Computed values

- fluorinated α-Al2O3(0001), with 15.3 F per nm², reaction Al(dmae)2* + F* → Al vacancy + AlF(dmae)2(g) (dmae = 2-dimethylaminoethoxide) at a top Al atom (originally bonded to 3 O and 3 F), 1.37 nm² cell: HSE06-D3(BJ)//r2SCAN+rVV10 (remark: not checked against measurements; a state may be metastable) ΔE$_{des}$ of the etch product 3.23 eV
- α-AlF3(01-12) at its fivefold site, reaction Al(py)* + 3 F* → Al vacancy + AlF3(py)(g) (py = pyridine) at a top Al atom (originally bonded to 5 F), 1.92 nm² cell: rev-vdW-DF2//r2SCAN+rVV10 (remark: not checked against measurements) ΔE$_{des}$ of the etch product 4.93 eV